Simulation summary

With SevenNet-0 (machine-learned potential), we obtain for yttrium selenide fluoride (No. 129) a lowest zone-center optical phonon frequency (negative if imaginary) of 85.01 1/cm. Calculations on La6AlSb2 (P-62m) with PET-OMAD-S (machine-learned potential) yield a lowest zone-center optical phonon frequency (negative if imaginary) of -72.68 1/cm. With DFT (PBEsol), we obtain for Ta₃Nb₂Au (No. 123) a lowest zone-center optical phonon frequency (negative if imaginary) of 69.37 1/cm. With MACE-MPA-0 (machine-learned potential), we obtain for ordered Sn₀.₂Ge₀.₈Se₀.₄Te₀.₆ (No. 160) a lowest zone-center optical phonon frequency (negative if imaginary) of 28.86 1/cm. With DFT (PBEsol), we obtain for NaLi₂LaP₂ (No. 164) a lowest zone-center optical phonon frequency (negative if imaginary) of 115.9 1/cm. With Stillinger-Weber (force field), we obtain for Cd3Zn2SeTe4 (I-4m2) a lowest zone-center optical phonon frequency (negative if imaginary) of 44.63 1/cm. With PET-OMAD-S (machine-learned potential), we obtain for Ba₂SH₂ (No. 164) a lowest zone-center optical phonon frequency (negative if imaginary) of 69.62 1/cm. With PET-OMat-S (machine-learned potential), we obtain for TiCoGe (Pnma) a lowest zone-center optical phonon frequency (negative if imaginary) of 90.33 1/cm.